compound; symmetry; case; functional; remark; result
Al in place of one Ir atom 0.7 Å below the stepped Ir(211) surface; -; -; rev-vdW-DF2; -; "height of Al above the clean surface's top atoms -0.62 Å; displacement of Al from the lattice site 0.14 Å; distance from Al to the nearest Ir 2.61 Å; Bader charge of Al 1.92 e; largest displacement of a host atom 0.09 Å"
gas-phase protolysis Cu(Me-amd) + HCl → CuCl + HMe-amd; -; HMe-amd: N,N'-dimethylacetamidine, Me-amd: N,N'-dimethylacetamidinate; PBE0-D3(BJ)//ωB97X-D3(BJ); the same calculation in ωB97M-V missed its lab check on transition metals' reaction enthalpies; reaction enthalpy at 298 K -77.2 kJ/mol
Si substituting for Mo at the metastable form of the coincidence interface of tetragonal MoSi2(110) with O-terminated α-quartz SiO2(0001); -; one antisite atom per 1.59 nm², matched at 9:7 surface cells, rotated by 19°, SiO2 strained by 4.4% and 4%; r2SCAN meta-GGA; "not checked against measurements; an idealized interface, with no sites tried inside the SiO2; the partner has distorted; the clean interface may be only metastable; the host has moments that may be an artifact"; segregation energy from a substitutional site in bulk MoSi2 (negative if bound) (most stable site) -7.12 eV
interstitial O in amorphous In-Ga oxide (In:Ga = 2:1); -; at a site where it rests at charge 0 as a peroxide ion, with O bonded to In at 2.26 Å, In at 2.35 Å, and O bonded to Ga at 1.93 Å, In at 2.21 Å, In at 2.40 Å, Fermi level at the conduction band minimum, against ½O2; HSE06 (relaxed in HSE06); "a learned potential made the glass; not checked against measurements, and a related check on crystals missed; one site in one model"; "formation energy (charge 0) 1.23 eV; formation energy (charge -1) 0.15 eV"
low-density a-InGaZnO4 model with ρ = 5.53 g·cm⁻³; -; O atom (bonded to 1 In and 2 Ga at 1.84 to 2.11 Å), defect-free, melt-quenched sample 8; r2SCAN with semicore states; "such values missed their lab check; a learned potential made the glass"; quadrupole coupling C_Q of ¹⁷O 5.34 MHz
substitutional fluorine impurity (F_O) in an amorphous oxide of In and Zn in the atomic ratio 5:1; -; at an O site with original bond lengths of 1.87 and 1.91 Å (Zn–O) and 2.03 Å (In–O); HSE06 hybrid DFT; "a learned potential made the glass; not checked against measurements; one site in one model"; "reaction energy of filling the O vacancy (negative if favourable) (from ½F2, charge 0 when empty and +1 when filled, Fermi level at the conduction band minimum) -4.74 eV; reaction energy of filling the O vacancy (negative if favourable) (from ½F2, charge +2 when empty and +1 when filled, Fermi level at the conduction band minimum) -4.36 eV"
C; #227; Ge substituting for C at an intrinsic stacking fault (ISF) on (111), in the q = 0 charge state; r2SCAN (VASP); not checked against measurements; "segregation energy (on the site nearest the fault plane, negative if bound) -0.506 eV; change in the fault energy per 1% of sites (estimated for a dilute random solution) -16.7 mJ/m²"
cluster of 6 Au atoms on a 1L h-BN sheet; -; lowest-energy geometry found, no chemical reaction with the support; rev-vdW-DF2; the same calculation in r2SCAN+rVV10 missed its lab check; "binding energy per atom against isolated adatoms (positive if bound) 1.74 eV; energy to detach one atom as an isolated adatom 2.93 eV; energy per atom relative to the bulk metal 1.25 eV; binding energy per atom against free atoms (positive if bound) 2.12 eV; energy to split into adsorbed clusters of 4 and 2 atoms 1.90 eV; energy to split into adsorbed clusters of 3 and 3 atoms 3.35 eV"
O vacancy near the interface of amorphous HfO2 on monolayer MoS2; -; 4.2 Å from interface 1 in a-HfO2, coordinated by 3 Hf; HSE06+D3(BJ); "one site in one model; one charge is only metastable; a lower structure may be missing; this method missed its lab check"; "transition level above valence band of amorphous HfO2 (+2/0) 3.58 eV; transition level below conduction band of amorphous HfO2 (+2/0) 1.98 eV"
AlHCl2 adsorbed on Rh(111); -; -; optB88-vdW//rev-vdW-DF2; the same calculation in rev-vdW-DF2 missed its lab check on binding energies; "harmonic free energy of adsorption at 10 Pa (200 °C) -1.55 eV; harmonic free energy of adsorption at 10 Pa (300 °C) -1.30 eV; harmonic free energy of adsorption at 10 Pa (400 °C) -1.05 eV"
polar orthorhombic (space group No. 29) Hf0.5Zr0.5O2 with Y on 6.25% of cation sites, compensating V_O on 1.56% and uncompensated V_O on 3.12% of O sites; -; σ = 0, single SQS configuration, Hf15Zr15Y2O61; r2SCAN+rVV10; -; "mean Bader charge of Y 2.23 e; mean Bader charge of Hf 2.66 e; mean Bader charge of Zr 2.59 e; mean Bader charge of O -1.36 e"
isolated Cl⁰–Sb⁰ atom pair; -; lowest-energy electronic solution found, interaction potential in units of the bare nucleus–nucleus Coulomb energy; scalar-relativistic r2SCAN; not checked against measurements; "screening function (2 Å apart) -0.000303; screening function (2.2 Å apart) -0.000545"
hydroxylated ZrO2(-111) in the monoclinic phase, with 4.5 bridging OH/nm²; -; "tricarbonyl(trimethylenemethane)ruthenium adsorbed on a full inhibitor layer of butylphosphonic acid (bound by BuPO3H2 + OH* → PC4H10O3* + H2O; 4.5 per nm²), 1.33 nm² surface unit cell"; optB88-vdW//r2SCAN+rVV10; "not checked against measurements; the reference layer relaxed to a lower form"; molecular adsorption energy (negative if bound) -0.79 eV
EtNH2 adsorbed on α-quartz SiO2(0001) with 9.7 geminal silanols per nm²; -; 0.70 intact molecules per nm²; r2SCAN+rVV10; -; "deformation energy of the surface 0.52 eV; deformation energy of the adsorbate 0.01 eV; interaction energy of the deformed adsorbate and surface -1.33 eV; nonlocal dispersion term of the adsorption energy -0.19 eV"
gas-phase bond fission of AlH2(NiPr2) yielding AlH(NiPr2) + H; -; -; ωB97M-V//ωB97X-D3(BJ); not checked against measurements; bond dissociation energy at 0 K 3.73 eV
ZrCp(NMe2)3 adsorbed on TiN(111), with a full layer of NH in the places of the next N; -; 0.68 intact molecules per nm²; r2SCAN+rVV10; an idealized termination; "shortest nonbonded distance from adsorbate H to surface H 1.95 Å; largest change in Zr-C bond length on adsorption -0.049 Å; largest change in Zr-N bond length on adsorption 0.025 Å"
a-Al2O3 with an OH site density of 7.2 sites/nm²; -; "reaction O-[C2H6ClSi]* + MoO2Cl2 → O-MoOCl2(O[C2H6ClSi])* at a full inhibitor layer of dichlorodimethylsilane (bound by SiMe2Cl2 + H* → SiC2H6Cl* + HCl; 3.6 per nm²), less one molecule per cell,, 1.11 nm² surface unit cell"; r2SCAN+rVV10; "one patch of a glass that a learned potential made; the slab has a lower form"; "reacting Si-O distance at the transition state (shorter of two) 1.73 Å; reacting Si-O distance at the transition state (longer of two) 2.14 Å; reacting Mo-O distance at the transition state 1.96 Å"
ZrO2 + 3.12 at.% Sr (cation basis), orthorhombic Pbca, antipolar, with 1.56% of O sites empty to balance the dopant charge; -; epitaxially strained to the (001) plane of the polar phase at -2% biaxial strain, in its own lowest-energy orientation, single Zr31SrO63 SQS; r2SCAN meta-GGA; not checked against measurements; "shortest edge of the pseudocubic cell 4.976 Å; middle edge of the pseudocubic cell 5.191 Å; longest edge of the pseudocubic cell 5.295 Å"
reaction [FeCl2(H2O)4] + Cl⁻ ⇌ [FeCl3(H2O)2]⁻ + 2 H2O in aqueous solution; -; -; PBE0-D3(BJ)/SMD//B3LYP-D4 with no outer waters; "the same calculation in ωB97M-V/SMD missed its lab check; the method's mean absolute error on like measurements is 8.8 log units"; log10 of the binding constant at 25 °C 8.4
ZnO; -; K on the Zn site, in its lowest form at each charge; HSE06 hybrid DFT; not checked against measurements; "relaxation volume (charge -1, Fermi level at the valence band top) 12.3 Å³; relaxation volume (charge -1, Fermi level at the conduction band bottom) 9.7 Å³; slope of the formation energy with tensile biaxial strain in the (001) plane (charge -1, Fermi level at the valence band top) -120 meV/%; slope of the formation energy with tensile strain under uniaxial stress along [100] (charge -1, Fermi level at the valence band top) -34 meV/%"
RhGa3; #63; r2SCAN-relaxed structure, a < c < b; LAK; -; "product ρλ of resistivity and mean free path (constant mean free path, along a) 20.9 ×10⁻¹⁶ Ω m²; product ρλ of resistivity and mean free path (constant mean free path, along b) 15.0 ×10⁻¹⁶ Ω m²; product ρλ of resistivity and mean free path (constant mean free path, along c) 14.8 ×10⁻¹⁶ Ω m²; product ρλ of resistivity and mean free path (constant mean free path, from the conductivity's mean over directions) 16.5 ×10⁻¹⁶ Ω m²"
gas-phase reaction InMe3(CO) → InMe3 + CO; -; -; ωB97M-V//PBE0-D3(BJ); this method missed its lab check; "bond dissociation enthalpy at 298 K 15.9 kJ/mol; Gibbs energy of reaction at 298 K and 1 bar -21 kJ/mol; Gibbs energy of reaction at 500 K and 1 bar -48 kJ/mol; Gibbs energy of reaction at 700 K and 1 bar -74 kJ/mol"
sinoite (Si2N2O); -; H–Al defect pair (H_i–Al_Si), charge -1, spin 1/2, about C1 symmetry, nucleus: Si with 1 O at 1.62 Å and 3 N at 1.71 to 1.73 Å, 2.89 Å from the atom with the most spin; DD-PBE0 on HSE06 geometries; this charge is never the stable one; net spin on the atom (in its Voronoi cell) -0.001 electrons
monoclinic (P21/c) ZrO2 with Sc on 6.25% of cation sites and F on 3.12% of anion sites; -; σ = 0, single SQS configuration, Zr30Sc2O62F2; r2SCAN meta-GGA; not checked against measurements; "shortest edge of the pseudocubic cell 5.158 Å; middle edge of the pseudocubic cell 5.211 Å; longest edge of the pseudocubic cell 5.335 Å"